Si3N4 (amorphous, surface NH2: 4.3 nm⁻², surface NH: 4.3 nm⁻²), etch step (*N)3SiF + HF(g) + HF(g) → (*N)2SiF2 + *NH + HF(g) (HF breaking the Si-N back bond, with a second HF as the proton's relay), Si site, starting coordination 1 F (1.61 Å) + 3 N (1.74, 1.74, 1.75 Å), rupture of the 1.74 Å bond, lateral cell area 1.16 nm² by transition-state theory on rev-vdW-DF2//r2SCAN+rVV10 (remark: r2SCAN+rVV10 missed its lab check on barriers; a barrierless path may exist; a higher saddle may lie on the way; a lower path may exist; a proton is already shared or passed in the adsorbed state; its edge-sharing tetrahedra may be unusually reactive; one patch of a glass that a learned potential made; one site of one small amorphous model; the surface is metastable, as it has a lower form) => log10 of the rate constant of crossing the barrier in s⁻¹ (from the adsorbed state, 25 °C) -24.9, log10 of the rate constant of crossing the barrier in s⁻¹ (from the adsorbed state, 250 °C) -8.5, log10 of the rate constant of crossing the barrier in s⁻¹ (from the adsorbed state, 600 °C) 0.2